Calculated properties

| crystal | system | functional | B–O–Ge bond angle [°] |
|---|---|---|---|
| germanium (Ge) | defect pair of an interstitial oxygen atom and a substitutional boron impurity, at the measured lattice, charge -1, C1 but nearly Cs symmetry, atom: the defect's O, with 1 B and 1 Ge as neighbours | r²SCAN | 148 |